Computed values

compound, space group, case, theory, remark, result
K3VO4 (tripotassium vanadate), Pnma, (010) surface plane, r2SCAN+rVV10, -, E_surf 0.46 J/m^2
AlV3O6F2, Pmmn, -, r2SCAN+U, -, mass density 4.33 g/cm³; signed distance to the hull of all other phases (positive above) 25 meV/atom
Ga16 Ni7 Sc6, Fm-3m, -, r2SCAN, -, net magnetization 0.00 Bohr magnetons per atom
Hg2GeTe4, I-4, "temperature: 600, bands: hse06, carriers: holes, doping: 19", perturbation theory (r2SCAN), -, AMSET input high-frequency relative permittivity 13.2
Ni1 O3 Pt1, R3c, temperature: 300, Boltzmann equation in the hybrid HSE06, without scattering by spins, orientationally averaged κ_ph at T = 300 K from the BTE with HSE06 force constants 45.35 W m-1 K-1; lowest directional lattice thermal conductivity at 300 K from the Boltzmann transport equation with HSE06 42.75 W m-1 K-1; κ_L anisotropy (max/min) at 300 K from the HSE06 phonon BTE 1.18
(010)-oriented Al1 Bi4 Cs4 Ga1 surface, P2_1/m, -, r2SCAN, -, E_surf 0.25 J/m^2
NOF3 (nitrogen oxide trifluoride), Pa-3, -, r2SCAN+rVV10, with a line 93% as strong at 498 cm⁻¹, wavenumber of the most intense Raman band in the region above 50 cm⁻¹ 740 1/cm
InBi, P-6m2, -, PBEsol, -, formation enthalpy 0.09 eV per atom
B5 Be6 Cs1 Na2 O15, C2, -, a fit to the RPA's screening (on r2SCAN's bands), -, range-separation parameter of the model dielectric function 1.39 Å⁻¹
NaBaBr3, Pnma, -, r2SCAN, -, volume 32.4 Å³ per atom
La14Ti12O45, P-3, (10-10) surface, r2SCAN, -, E_surf 1.26 J/m^2
HfAu4, I4/m, -, PBEsol, -, shear modulus G 46 GPa; Young's modulus (Y) 128 GPa